First-principles data

1. Hf3RhIr2Bi3 in P3m1: r²SCAN+rVV10 volume per atom 22 Å³ per atom
2. Zr3Pd4Bi4 in P-43m: PBE volume per atom 25 Å³ per atom
3. TiCrBeB2 in P42/mnm, nonmagnetic calculation: r²SCAN volume per atom 9 Å³ per atom
4. TlLuS2 in P-3m1: r²SCAN volume per atom 25 Å³ per atom
5. Zr4Ge3As in Pm-3m: PBE volume per atom 21 Å³ per atom
6. NiFeGaO4 in Imma: PBE volume per atom 10 Å³ per atom
7. MoP6 in Cmmm: r²SCAN volume per atom 17 Å³ per atom
8. Mn2Cl5 in C2/c: r²SCAN volume per atom 24 Å³ per atom
9. SrIr2As2 in I4/mmm: r²SCAN volume per atom 20 Å³ per atom
10. Lu2Mo2Ni15 in R-3m: r²SCAN volume per atom 12 Å³ per atom
11. LuHfS2 in P63/mmc: PBE volume per atom 18 Å³ per atom
12. Au2CrO4 in I41/amd: r²SCAN+U volume per atom 17 Å³ per atom